[PBEsol] θ-TaN, tungsten dissolved at low concentration: Ta-site substitutional solution enthalpy of W = 0.00 eV, enthalpy of solution of W substituting for Ta at the solubility limit = 0.00 eV, volume change per W atom substituting for Ta = -1.6 Å3
[r²SCAN] Ta₅Si₃N (space group P6₃/mcm), tungsten dissolved at low concentration: Ta-site substitutional solution enthalpy of W = -0.04 eV, enthalpy of solution of W substituting for Ta at the solubility limit = 0.06 eV, volume change per W atom substituting for Ta = -2.3 Å3